First-principles data

Calculations on the (100) face of orthorhombic Ni2CuSn (space group Ama2) (4.3 Å thick) with PBE yield a nearest-neighbor distance averaged over all atoms of 2.520 Å, a geometric slab thickness excluding atomic radii of 2.655 Å and a smallest interatomic separation of 2.426 Å.

Calculations on the (111) face of L12 FeNi3 (space group Pm-3m) (6.0 Å thick) with PBEsol yield a nearest-neighbor distance averaged over all atoms of 2.436 Å, a geometric slab thickness excluding atomic radii of 3.986 Å and a smallest interatomic separation of 2.430 Å.